DFT results

[GGA-PBEsol] clean 2×1-reconstructed Si(001) surface, band of the rock of CH3 bonded to Si (mixed with the wag of SiH2 bonded to C and Ge; the lower in wavenumber of 2 such; one mode per cell) at the reacting site after the step SiH3CH3(g) → SiH2CH3* + H* (at neighbouring atoms of two dimers in one row (bare Si and bare Ge)), 2.4 nm² surface cell (remark: the product may have lower forms): harmonic normal-mode frequency = 811 cm^-1